PBEsol on HSE06 geometries predicts that an N dangling bond (backed by two Si) (charge -1; 0.3 Å into the amorphous Si3N4 from the interface; nearest its centre are N at 0.0 Å, Si at 1.6 Å and Si at 1.6 Å) in a stack of Si3N4 on Si(001) (remark: atoms' shifts narrowly missed their lab check; one small model of the interface) has a defect-induced ΔE_B(N 1s) (initial state, one atom 3.4 Å from the defect center, lower of 2 distinct values there) of -0.52 eV, a defect-induced chemical shift of the nitrogen 1s binding energy (initial state, one atom, higher-valued of 2 environments at 3.4 Å from the defect centre) of -0.33 eV, a defect-induced ΔE_B(Si 2p) (initial state, averaged over 2 atoms 3.4 Å from the defect center) of -0.40 eV and an initial-state N 1s binding energy shift due to the defect, for a single atom 3.7 Å from the defect centre of -0.37 eV.